Simulation summary

BaHBr (P4/nmm), holes; r2SCAN+SOC; thermopower at 600 K for a doping level of 1e+18 cm⁻³: 632 μV/K; thermopower at 600 K for a doping level of 1e+19 cm⁻³: 435 μV/K; thermopower at 600 K for a doping level of 1e+20 cm⁻³: 244 μV/K; thermopower at 600 K for a doping level of 1e+21 cm⁻³: 101 μV/K
ClNdTe (P4/nmm), electrons; HSE06; thermopower at 600 K for a doping level of 1e+18 cm⁻³: -462 μV/K; thermopower at 600 K for a doping level of 1e+19 cm⁻³: -267 μV/K; thermopower at 600 K for a doping level of 1e+20 cm⁻³: -102 μV/K
antimony telluroiodide (C2/m), holes; HSE06+SOC; thermopower at 600 K for a doping level of 1e+18 cm⁻³: 634 μV/K; thermopower at 600 K for a doping level of 1e+19 cm⁻³: 437 μV/K; thermopower at 600 K for a doping level of 1e+20 cm⁻³: 247 μV/K; thermopower at 600 K for a doping level of 1e+21 cm⁻³: 103 μV/K
geversite (platinum diantimonide), electrons; HSE06+SOC; thermopower at 600 K for a doping level of 1e+18 cm⁻³: 107 μV/K; thermopower at 600 K for a doping level of 1e+19 cm⁻³: 47 μV/K; thermopower at 600 K for a doping level of 1e+20 cm⁻³: -169 μV/K; thermopower at 600 K for a doping level of 1e+21 cm⁻³: -74 μV/K
InSbSe3 (Cmc2_1), holes; HSE06+SOC; thermopower at 600 K for a doping level of 1e+18 cm⁻³: 550 μV/K; thermopower at 600 K for a doping level of 1e+19 cm⁻³: 371 μV/K; thermopower at 600 K for a doping level of 1e+20 cm⁻³: 204 μV/K; thermopower at 600 K for a doping level of 1e+21 cm⁻³: 75 μV/K
AlCu2InS2Se2 (C2), electrons; r2SCAN+SOC (remark: The undoped crystal's own electrons and holes change the coefficient by 10 μV/K or more up to 10¹⁸ per cm³ at 900 K, and the second set's often at heavier doping and lower temperature too. Those values hang on the gap, and on giving electrons and holes the same relaxation time. r2SCAN usually makes a gap too narrow. HSE06 gives these bands a gap of 1.71 eV); thermopower at 600 K for a doping level of 1e+18 cm⁻³: -351 μV/K; thermopower at 600 K for a doping level of 1e+19 cm⁻³: -170 μV/K; thermopower at 600 K for a doping level of 1e+20 cm⁻³: -58 μV/K
Mg3Hg2Se5 (I-4m2), electrons; r2SCAN+SOC; thermopower at 600 K for a doping level of 1e+18 cm⁻³: -352 μV/K; thermopower at 600 K for a doping level of 1e+19 cm⁻³: -171 μV/K; thermopower at 600 K for a doping level of 1e+20 cm⁻³: -55 μV/K
Ag5PS4Te2 (Amm2), electrons; r2SCAN+SOC (remark: The undoped crystal's own electrons and holes change the coefficient by 10 μV/K or more up to 10²⁰ per cm³ at 300 K, up to 10²⁰ at 600 K and up to 10²⁰ at 900 K, and the second set's often at heavier doping and lower temperature too. Those values hang on the overlap, and on giving electrons and holes the same relaxation time. r2SCAN can close a real gap. HSE06 gives these bands a gap of 0.16 eV); thermopower at 600 K for a doping level of 1e+18 cm⁻³: -92 μV/K; thermopower at 600 K for a doping level of 1e+19 cm⁻³: -95 μV/K; thermopower at 600 K for a doping level of 1e+20 cm⁻³: -105 μV/K; thermopower at 600 K for a doping level of 1e+21 cm⁻³: -5 μV/K
SrCaAs2O7 (P-1), holes; r2SCAN+SOC (remark: The holes are so heavy that they may hop rather than move in bands, which the calculation assumes); thermopower at 600 K for a doping level of 1e+18 cm⁻³: 815 μV/K; thermopower at 600 K for a doping level of 1e+19 cm⁻³: 617 μV/K; thermopower at 600 K for a doping level of 1e+20 cm⁻³: 418 μV/K; thermopower at 600 K for a doping level of 1e+21 cm⁻³: 219 μV/K
thallium trifluoride (Pnma), electrons; HSE06+SOC; thermopower at 600 K for a doping level of 1e+18 cm⁻³: -442 μV/K; thermopower at 600 K for a doping level of 1e+19 cm⁻³: -249 μV/K; thermopower at 600 K for a doping level of 1e+20 cm⁻³: -90 μV/K
CaGaN (P4/nmm), electrons; HSE06+SOC; thermopower at 600 K for a doping level of 1e+18 cm⁻³: -8 μV/K; thermopower at 600 K for a doping level of 1e+19 cm⁻³: -8 μV/K; thermopower at 600 K for a doping level of 1e+20 cm⁻³: -8 μV/K; thermopower at 600 K for a doping level of 1e+21 cm⁻³: -7 μV/K
Ag2SiSe3 (Cmc21), electrons; HSE06+SOC; thermopower at 600 K for a doping level of 1e+18 cm⁻³: -361 μV/K; thermopower at 600 K for a doping level of 1e+19 cm⁻³: -177 μV/K; thermopower at 600 K for a doping level of 1e+20 cm⁻³: -56 μV/K